Computed values

Task: estimate the DFT-r2SCAN result for InGa2Al2As5 [Cm] (+2% biaxial strain in the (001) plane, other dimensions held).
Answer: electron effective mass 0.07 mₑ